Calculated properties

According to r²SCAN, Na₆ZnSn₂ (space group C2/m, no. 12) has a formation energy of -0.23 eV per atom.
According to r²SCAN, CaIrB (space group Pnma, no. 62) has a volume of 18.7 Å³ per atom.